First-principles data

In5P4As (I-4m2) (+1.5% biaxial strain in the (001) plane) was studied in PET-MAD-S 1.6+D3(BJ) (machine-learned potential), where its ΔE vs. the undeformed cell equals 2.747 meV per atom and its mean biaxial stress (tension positive) equals 1.123 GPa. CeNO₄ (Cmcm, #63) (uniaxially strained by -3% along [100]) was studied in MACE-MPA-0 (machine-learned potential), where its ΔE vs. the undeformed cell equals 2.134 meV per atom and its uniaxial stress (+ tensile, − compressive) equals -1.450 GPa. Within RPBE, ordered Na₀.₅Li₀.₅S (P6₃/mmc, #194) (-3% equibiaxial strain in (0001)) is found to have a ΔE vs. the undeformed cell of 9.158 meV per atom and a mean biaxial stress (tension positive) of -2.315 GPa. Within SevenNet-0 (machine-learned potential), NiCoB (Fmmm, #69) (-1.2% equibiaxial strain in (100)) is found to have a ΔE vs. the undeformed cell of 2.749 meV per atom and a mean biaxial stress (tension positive) of -4.278 GPa. Within MACE-MPA-0 (machine-learned potential), ordered Ta₀.₅Nb₀.₅As₀.₅P₀.₅ (Imm2, #44) (-0.75% equibiaxial strain in (001)) is found to have a ΔE vs. the undeformed cell of 2.234 meV per atom and a mean biaxial stress (tension positive) of -2.931 GPa. GaNaK₂As₂ (Ibam, #72) (-3% equibiaxial strain in (001)) was studied in PBEsol, where its ΔE vs. the undeformed cell equals 8.436 meV per atom and its mean biaxial stress (tension positive) equals -1.699 GPa. WGeSi (C2/m, #12) (-2.4% equibiaxial strain in (010)) was studied in PET-OMAD-S (machine-learned potential), where its ΔE vs. the undeformed cell equals 23.77 meV per atom and its mean biaxial stress (tension positive) equals -11.73 GPa. In₃SrNaP₄ (P4̄3m, #215) (+3% equibiaxial strain in (001)) was studied in PBE, where its ΔE vs. the undeformed cell equals 10.04 meV per atom and its mean biaxial stress (tension positive) equals 1.864 GPa. Within PBEsol, Nb₂TaK₃O₉ (P4mm, #99) (uniaxially strained by +2% along [110]) is found to have a ΔE vs. the undeformed cell of 3.957 meV per atom and a uniaxial stress (+ tensile, − compressive) of 5.171 GPa. Hf₂BiKO₆ (Pmm2, #25) (uniaxially strained by +3% along [010]) was studied in SevenNet-0 (machine-learned potential), where its ΔE vs. the undeformed cell equals 6.398 meV per atom and its uniaxial stress (+ tensile, − compressive) equals 4.645 GPa. ordered Si₀.₅Ge₀.₅ (Pmma, #51) (-1% equibiaxial strain in (010)) was studied in PET-OMAD-S (machine-learned potential), where its ΔE vs. the undeformed cell equals 2.151 meV per atom and its mean biaxial stress (tension positive) equals -1.617 GPa. Within GFN1-xTB (tight binding), ordered Pb₃SnSe₁.₅Te₂.₅ (Amm2, #38) (+0.5% equibiaxial strain in (001)) is found to have a ΔE vs. the undeformed cell of 1.274 meV per atom and a mean biaxial stress (tension positive) of 1.470 GPa. Within r2SCAN+D4, ordered AlTe₀.₅Se₀.₂₅S₀.₂₅ (P3m1, #156) (+1.5% equibiaxial strain in (0001)) is found to have a ΔE vs. the undeformed cell of 3.970 meV per atom and a mean biaxial stress (tension positive) of 1.529 GPa. Ag5LiF6 (P-3m1) (-1% biaxial strain in the (0001) plane) was studied in PET-MAD-S 1.6 (machine-learned potential), where its ΔE vs. the undeformed cell equals 0.504 meV per atom and its mean biaxial stress (tension positive) equals -0.622 GPa. Within PBEsol, ordered Ga₀.₅Al₁.₅O₃ (R3, #146) (sheared by +3.6% between the [112̄0] and [0001] axes) is found to have a ΔE vs. the undeformed cell of 4.356 meV per atom and a shear stress component of 4.372 GPa. Within PET-MAD-S 1.6 (machine-learned potential), Ti7CN6 (R-3m) (-2.4% uniaxial strain along [1-100]) is found to have a ΔE vs. the undeformed cell of 6.427 meV per atom and a uniaxial stress (+ tensile, − compressive) of -8.907 GPa.